DFT results

When Hg2Zn3S4Te [No. 44] (biaxial ε_∥ = -0.8%, (001) plane) is calculated with HSE06 hybrid DFT, the computed smallest direct gap is 0.818 eV. We ran HSE06+D3(BJ) on C16H14IN3Te2 [No. 1] and found that its computed smallest direct gap is 3.031 eV. When GeSi7 [No. 166] is calculated with HSE06 hybrid DFT, the computed smallest direct gap is 1.794 eV. We ran HSE06+D3(BJ) on tetragonal SnO ([001], [110] shear strain component = +2.4%) and found that its computed smallest direct gap is 2.595 eV. Experiment gives unstrained SnO (P4/nmm) a smallest direct gap of 2.5 eV.